ilmenite-type NaNbO3 (R-3) was studied in r²SCAN+D3(BJ), where its bulk modulus K equals 92 GPa. As measured, NaNbO3 (Pbcm) has a bulk modulus of 157.5 GPa (298 K).